* V<sub>2</sub>ZrBa<sub>3</sub>O<sub>9</sub> (C2): r²SCAN+U bulk-to-shear modulus ratio 1.42, v<sub>l</sub> 6.30 km s⁻¹, transverse sound velocity 3.79 km s⁻¹, average acoustic velocity 4.20 km s⁻¹, T<sub>Debye</sub> 528 K, minimum phonon thermal conductivity 1.4 W m-1 K-1
* Ta4Cr3Mn (P4/mmm): r2SCAN meta-GGA (remark: metallic, and in good metals electrons carry most of the heat) bulk-to-shear modulus ratio 2.24, v<sub>l</sub> 5.13 km s⁻¹, transverse sound velocity 2.71 km s⁻¹, average acoustic velocity 3.03 km s⁻¹, T<sub>Debye</sub> 369 K, minimum phonon thermal conductivity 0.98 W m-1 K-1
* KHf2(PO4)3 (R-3c): r2SCAN meta-GGA bulk-to-shear modulus ratio 2.42, v<sub>l</sub> 6.83 km s⁻¹, transverse sound velocity 3.52 km s⁻¹, average acoustic velocity 3.95 km s⁻¹, T<sub>Debye</sub> 481 K, minimum phonon thermal conductivity 1.3 W m-1 K-1
* LaAg2O4 (C2/c): r2SCAN meta-GGA bulk-to-shear modulus ratio 3.14, v<sub>l</sub> 5.16 km s⁻¹, transverse sound velocity 2.44 km s⁻¹, average acoustic velocity 2.74 km s⁻¹, T<sub>Debye</sub> 341 K, minimum phonon thermal conductivity 0.97 W m-1 K-1
* CuCo<sub>2</sub>Y<sub>2</sub> (Immm): r2SCAN meta-GGA (remark: metallic, and in good metals electrons carry most of the heat) bulk-to-shear modulus ratio 2.51, v<sub>l</sub> 4.61 km s⁻¹, transverse sound velocity 2.35 km s⁻¹, average acoustic velocity 2.63 km s⁻¹, T<sub>Debye</sub> 299 K, minimum phonon thermal conductivity 0.75 W m-1 K-1
* Ga<sub>3</sub>CuPd<sub>4</sub>Y<sub>2</sub> (P-4m2): r2SCAN meta-GGA (remark: metallic, and in good metals electrons carry most of the heat) bulk-to-shear modulus ratio 4.80, v<sub>l</sub> 4.35 km s⁻¹, transverse sound velocity 1.76 km s⁻¹, average acoustic velocity 1.99 km s⁻¹, T<sub>Debye</sub> 226 K, minimum phonon thermal conductivity 0.64 W m-1 K-1
* SrCuCoF6 (C2): r²SCAN+U bulk-to-shear modulus ratio 3.07, v<sub>l</sub> 4.86 km s⁻¹, transverse sound velocity 2.32 km s⁻¹, average acoustic velocity 2.61 km s⁻¹, T<sub>Debye</sub> 320 K, minimum phonon thermal conductivity 0.90 W m-1 K-1
* CuPd<sub>3</sub>Ca<sub>4</sub> (Pmm2): r2SCAN meta-GGA (remark: metallic, and in good metals electrons carry most of the heat) bulk-to-shear modulus ratio 2.21, v<sub>l</sub> 4.06 km s⁻¹, transverse sound velocity 2.16 km s⁻¹, average acoustic velocity 2.41 km s⁻¹, T<sub>Debye</sub> 251 K, minimum phonon thermal conductivity 0.57 W m-1 K-1